| Compound | Symmetry | System | Theory | Remark | Result |
|---|---|---|---|---|---|
| ZrSi2 | Cmcm | Ru migration by the vacancy mechanism, on Zr's site, paired with a vacancy of Zr, axes c < a < b | optB86b-vdW on r²SCAN geometries | not checked against measurements; activation energies built on it missed their lab check | activation energy for migration in the [100] direction 3.53 eV; upper bound on Em for in-plane migration in (010) 3.78 eV; upper bound on the migration barrier for three-dimensional diffusion 5.11 eV; maximum saddle-point energy of the dopant-moving jumps, with the lowest dopant–vacancy pair as zero 3.53 eV |
| cubic Y2O3 | Ia-3 | Fe migration by the interstitial mechanism, path: the lowest for long-range travel, charge 0 | DFT (PBEsol) | not checked against measurements | migration energy 0.91 eV |